Task: estimate the HISS result for a threefold-coordinated C atom with one dangling bond and three Si neighbours, near the interface between SiO2 and the polar (0001) and (000-1) faces of 4H-SiC (model no. 3) (0.9 Å into the 4H-SiC from its (000-1) carbon-face interface with SiO2 (interface 2)) (remark: one site in one model; the same calculation in HSE06 failed its lab check).
Answer: (0/-1) charge transition level above the VBM of 4H-SiC 2.22 eV